DFT results

## h-BN-like AlN with 6.25% Si and 2.08% compensating vacancies on the cation sublattice, constrained to be planar, film constrained in plane to the (0001) net of the wurtzite phase, equibiaxial strain -1%, alloy modeled by one Al₄₄Si₃N₄₈ SQS
HSE06 on r²SCAN+rVV10 geometries results
remark: not checked against measurements
energy referenced to the wurtzite film: 476.9 meV per formula unit

## low quartz (silica), S_O–Oᵢ, charge +1, spin 1/2, about C1 symmetry, nucleus: S with 1 O at 1.57 Å and 1 Si at 2.17 Å, part of the defect and with the most spin
hybrid DFT (HSE06) results
remark: the isotropic part lacks core polarization
isotropic ³³S hyperfine constant: 19.0 MHz
³³S axial hyperfine coupling constant b (where A∥ = a + 2b): 76.3 MHz

## amorphous In-Ga-Zn-O (In:Ga:Zn = 4:1:1), O atom (bonded to 2 In, 1 Ga and 1 Zn; 3.57 Å from the defect) at an O vacancy (charge +2; the missing O was bonded to 2 In, 1 Ga and 1 Zn; nearest metals Zn at 2.2 Å, Ga at 2.3 Å, In at 2.5 Å, In at 2.5 Å and Ga at 3.2 Å)
HSE06 on r²SCAN geometries results
remark: such values missed their lab check; a learned potential made the glass; includes a lasting rearrangement of the glass
C_Q(¹⁷O): 3.03 MHz

## Si grain-boundary diffusion in the Σ = 11 (332)[11̄0] symmetric tilt GB of FCC Al
DFT (PBEsol) results
remark: the same calculation in r2SCAN missed its lab check
Em(Si_Al–V_Al) along [11̄0]: 0.59 eV
Em(Si_Al–V_Al) along [113̄]: 0.76 eV
energy barrier for Si interstitial or interstitialcy migration along [11̄0]: 0.46 eV
energy barrier for Si interstitial or interstitialcy migration along [113̄]: 1.16 eV

## AlCl₃* + CuCl* → AlCl₄* + Cu* step on the (001) facet of the η2 phase of CuAl with Al/Cu termination, Miller indices referred to axes b < c < a
r²SCAN+rVV10//rev-vdW-DF2 results
remark: the same calculation in rev-vdW-DF2 missed its lab check; only an estimate, as no saddle converged; further bonds break past the saddle; the top lies below the separated reactants or products
barrier height from the separately adsorbed reactants: 0.72 eV

## reaction IrCp(CO)2* → IrCp(CO)* + CO* on Ir(211) precovered with 7.7 NH per nm², A = 1.82 nm²
harmonic transition-state theory on rev-vdW-DF2 results
remark: this method missed its lab check on clean surfaces' barriers; may be too fast, as any rise to the separated fragments isn't counted
log10 of the rate constant of the forward reaction in s⁻¹ at 200 °C: 9.6
log10 of the rate constant of the forward reaction in s⁻¹ at 300 °C: 10.2
log10 of the rate constant of the forward reaction in s⁻¹ at 400 °C: 10.6
log₁₀ of the reaction probability per gas-surface collision at 300 °C, without blocking by the layer: 0.0

## B segregated to the coincidence interface between Rh(111) and Ti(0001), 1 solute per 1.00 nm², 16:13 surface unit cell match, twist angle 13.9°, Ti strain 1.6% and 1.6%
DFT (r2SCAN) results
remark: this method missed its lab check; an idealized interface, with no sites tried inside the Ti; a lower structure may exist; a lower, rearranged form on a fracture surface isn't counted; the conductor would break within itself first
change in ideal work of separation per segregant atom, Rice-Wang thermodynamic model, segregant on the Rh fracture surface (negative if embrittling): -0.10 eV
work of separation with solute minus that without, per area (solute on the Rh side of the fracture): -0.02 J m⁻²

## bare (111)-oriented platinum surface, O atom (bonded to Mo) of intact adsorbed MoO2Cl2, coverage = 0.94/nm2
RPBE ΔSCF on r²SCAN+rVV10 geometries results
remark: its lab check passed, but had no case like this; partly dissociated, with a bond stretched by over 18%
BE(O 1s) relative to the Fermi edge with single-line experimental calibration: 529.57 eV